Computed values

compound, case, method, remark, result
lanthanum-doped tetragonal ZrO2 (space group P42/nmc) with La on 6.25% of its cation sites and compensating vacancies on 1.56% of its O sites, "on a (111) polar-phase template at +1% epitaxial strain, in its own energetically favored orientation, one Zr30La2O63 quasirandom configuration", HSE06 on r2SCAN+rVV10 geometries, not checked against measurements, theoretical band-gap energy (counting any defect levels) 5.55 eV
"monoclinic (P21/c) ZrO2 with La on 12.5% of the cation sites and compensating vacancies on 3.12% of the O sites, with the dopants clustered on neighbouring sites", "stress-free, Zr28La4O62 cell", r2SCAN+rVV10, not checked against measurements; a more distorted form of the stress-free monoclinic phase is lower, theoretical band-gap energy (counting any defect levels) 4.22 eV
an SnS-type monolayer of GeSe, "at -2% strain along the armchair axis with the other axis held, relaxed from a polar start", HSE06 on r2SCAN+rVV10 geometries, not checked against measurements, theoretical band-gap energy 1.70 eV
tetragonal (P42/nmc) Hf0.5Zr0.5O2 with Mg on 3.12% of the cation sites and compensating vacancies on 1.56% of the O sites, "clamped to the polar phase's (111) plane at +2% biaxial strain, in its own lowest orientation, one quasi-random Zr16Hf15MgO63 cell", HSE06 on r2SCAN+rVV10 geometries, "not checked against measurements; the tetragonal cell is distorted, and is tetragonal only on average", theoretical band-gap energy (counting any defect levels) 5.67 eV
P21/c HfO2 with 9.38% of the cations replaced by Sc and 9.38% by P, "zero external stress, random alloy modelled by one Hf26Sc3P3O64 SQS", HSE06, not checked against measurements, theoretical band-gap energy (counting any defect levels) 5.70 eV
polar orthorhombic (Pca21) Hf0.5Zr0.5O2 with Sc on 6.25% of the cation sites and compensating vacancies on 1.56% of the O sites, "(111) film at -3% biaxial strain, one quasi-random Hf15Zr15Sc2O63 cell, uniform polarization reversal through the tetragonal structure", HSE06 on r2SCAN+rVV10 geometries, -, theoretical band-gap energy (at the transition state) 5.42 eV
"tetragonal P42/nmc phase of Hf0.5Zr0.5O2 with La (6.25% of cation sites) and Ge (3.12% of cation sites), charge-balanced by vacancies on 1.56% of the O sublattice", "zero external stress, random alloy modelled by one Zr15Hf14La2GeO63 SQS", r2SCAN+rVV10, not checked against measurements, theoretical band-gap energy (counting any defect levels) 4.64 eV
a (110) superlattice of rutile TiO2 and HfO2, "1 and 3 cation planes in turn, stress-free, space group Pm", DD-PBE0 on r2SCAN+rVV10 geometries, not checked against measurements, theoretical band-gap energy 4.41 eV
polar orthorhombic (Pca21) HfO2 with Sr on 3.12% of the cation sites and compensating vacancies on 1.56% of the O sites, "(111) film at +1% biaxial strain, one quasi-random Hf31SrO63 cell, uniform polarization reversal with the polar and spacer layers swapping roles", HSE06 on r2SCAN+rVV10 geometries, another path to the same state is lower, theoretical band-gap energy (at the transition state) 5.38 eV
P21/c monoclinic phase of Hf0.5Zr0.5O2 with Al dopants at 6.25% of cation sites and charge-neutralizing O vacancies at 1.56% of sites, "on a (111) polar-phase template at +1% epitaxial strain, in its own energetically favored orientation, one Hf15Zr15Al2O63 quasirandom configuration", HSE06 on r2SCAN+rVV10 geometries, not checked against measurements; the monoclinic phase is strongly distorted, theoretical band-gap energy (counting any defect levels) 5.52 eV
"wurtzite AlN with substitutional Mg on 12.5% of cations, charge-compensated by N vacancies on 4.17% of the N sublattice", "zero external stress, random alloy modelled by one Al42Mg6N46 SQS", HSE06, this method missed its lab check, theoretical band-gap energy (counting any defect levels) 2.02 eV
rutile TiO2/GeO2 (001) superlattice, "2/2 cation-plane stacking, zero stress, P-421m symmetry", HSE06 on r2SCAN+rVV10 geometries, not checked against measurements, theoretical band-gap energy 3.29 eV
layered hexagonal (held flat) GaN with Ge on 12.5% of the cation sites and compensating vacancies on 4.17% of the cation sites, "stress-free, one quasi-random Ga40Ge6N48 cell", PBEsol, the same calculation in HSE06 missed its lab check, theoretical band-gap energy (counting any defect levels) 1.16 eV
Al-doped polar orthorhombic HfO2 (Pca2₁) with Al on 6.25% of cation sites and charge-compensating vacancies on 1.56% of O sites, "(111) layer under equibiaxial strain of 0%, one Hf30Al2O63 special quasi-random cell, domain-wall-free polarization reversal through the tetragonal phase", HSE06 on r2SCAN+rVV10 geometries, the tetragonal structure is distorted, theoretical band-gap energy (at the transition state) 5.43 eV
tetragonal (P42/nmc) Hf0.5Zr0.5O2 with Te on 3.12% of the cation sites, "stress-free, one quasi-random Zr16Hf15TeO64 cell", PBEsol, not checked against measurements, theoretical band-gap energy (counting any defect levels) 3.40 eV
"polar orthorhombic (Pca21) ZrO2 with Ga on 3.12% of the cation sites, Sc on 3.12% of the cation sites and compensating vacancies on 1.56% of the O sites", "stress-free, one quasi-random Zr30GaScO63 cell, uniform polarization reversal with oxygen crossing the cation planes, through Pbcm", HSE06 on r2SCAN+rVV10 geometries, -, theoretical band-gap energy (at the transition state) 4.96 eV